{"compound": "cubic Ba3SbI3", "space_group": "Pm-3m, cubic", "method": "hybrid DFT (HSE06)", "calculated band gap [eV]": 1.4}
{"compound": "tetragonal LiHoF4", "space_group": "P4/nbm, tetragonal", "method": "r²SCAN+rVV10", "remark": "4f levels left out", "calculated band gap [eV]": 8.2}
{"compound": "cubic Rb2Pb2S3", "space_group": "I213, cubic", "method": "DFT (PBE)", "density [g/cm³]": 4.14, "energy above competing phases [meV/atom]": -39, "cohesive energy [eV/atom]": 3.16}
{"compound": "tetragonal NaMn2SbTe", "space_group": "I4mm, tetragonal", "method": "DFT (r2SCAN)", "largest atomic moment [μB]": 4.16, "magnetisation [T]": 0.00, "lead of parallel spins over the best other order [meV per magnetic atom]": -350.4}
{"compound": "orthorhombic Lu3Cu4Si4", "space_group": "Immm, orthorhombic", "method": "DFT (r2SCAN)", "formation energy [eV per atom]": -0.7}
{"compound": "tetragonal Ca4EuO5", "space_group": "P4/nmm, tetragonal", "method": "DFT (r2SCAN)", "volume [Å³ per atom]": 14}
{"compound": "orthorhombic Ba2InBS5", "space_group": "Pmc21, orthorhombic", "method": "DFT (r2SCAN)", "net magnetic moment [μB per atom]": 0.0}
{"compound": "cubic SiF4", "space_group": "I-43m, cubic", "method": "DFT (r2SCAN)", "electronic permittivity by r2SCAN": 1.67}
{"compound": "tetragonal Hg2GeTe4", "space_group": "I-42m, tetragonal", "method": "r²SCAN+rVV10", "net magnetic moment [μB per atom]": 0.0}
{"compound": "AgAl5S8", "space_group": "R-3m", "method": "DFT (r2SCAN)", "volume [Å³ per atom]": 19}
{"compound": "hexagonal LaPd3Pt2", "space_group": "P6222, hexagonal", "method": "DFT (r2SCAN)", "formation energy [eV per atom]": -0.7}
{"compound": "trigonal V2TcO6Cl2", "space_group": "P-3m1, trigonal", "method": "hybrid DFT (HSE06)", "band gap by HSE06 [eV]": 1.94}
{"compound": "monoclinic MnF3", "space_group": "C2/c, monoclinic", "method": "r²SCAN+U", "lead of parallel spins over the best other order [meV per magnetic atom]": 8}
{"compound": "tetragonal Hf3Ru2Pt7", "space_group": "P4/mmm, tetragonal", "method": "DFT (r2SCAN)", "volume [Å³ per atom]": 16}
{"compound": "monoclinic Ba2Pb(BO3)2", "space_group": "C2/m, monoclinic", "method": "DFT (r2SCAN)", "net magnetic moment [μB per atom]": 0.0}
{"compound": "orthorhombic KBa2InS4", "space_group": "Ama2, orthorhombic", "method": "hybrid DFT (HSE06)", "calculated band gap [eV]": 3.6}
{"compound": "cubic Na3TaS4", "space_group": "P-43m, cubic", "method": "hybrid DFT (HSE06)", "volume [Å³ per atom]": 41}
{"compound": "orthorhombic RbBaBr3", "space_group": "Pnma, orthorhombic", "method": "DFT (r2SCAN)", "volume [Å³ per atom]": 39}
{"compound": "tetragonal Ba7Mn16P16", "space_group": "P4/mmm, tetragonal", "method": "DFT (r2SCAN)", "volume [Å³ per atom]": 22}
{"compound": "tetragonal BaLa2PdO5", "space_group": "P4/mbm, tetragonal", "method": "r²SCAN+rVV10", "density [g/cm³]": 7.18, "energy above competing phases [meV/atom]": -36, "cohesive energy [eV/atom]": 6.22}
{"compound": "monoclinic Cs5Ag2F8", "space_group": "C2/m, monoclinic", "method": "DFT (PBE)", "calculated least direct gap [eV]": 0.39}
{"compound": "FeB2O4", "space_group": "P-1", "system": "element: Fe", "method": "r²SCAN+U+V (U and V by linear response)", "largest moment of an atom by r2SCAN+U+V [μB]": 3.52}
{"compound": "rock-salt TlCl", "method": "r²SCAN+rVV10", "share of Tl s in the valence edge [%]": 38}
{"compound": "TlCdF3", "space_group": "Pm-3m", "method": "hybrid DFT (HSE06)", "volume [Å³ per atom]": 18}